Computed values

According to DFT-r2SCAN, RbK2Gd(PO4)2 [No. 164] has a Rb-site Vzz of 0.00 ×10²¹ V/m², a K-site Vzz of -0.22 ×10²¹ V/m², a K-site field-gradient asymmetry parameter of 0.00, a magnitude of CQ(K) of 0.319 MHz, a highest ν_NQR(K) of 0.160 MHz and a Gd-site Vzz of 2.46 ×10²¹ V/m².
At the r2SCAN+U level, green phase BaDy2CuO5 shows a Ba-site Vzz of 11.5 ×10²¹ V/m², a Ba-site field-gradient asymmetry parameter of 0.01, a magnitude of CQ(Ba) of 65.9 MHz, a highest ν_NQR(Ba) of 33.0 MHz, a Cu-site Vzz of -13.6 ×10²¹ V/m² and a Cu-site field-gradient asymmetry parameter of 0.02.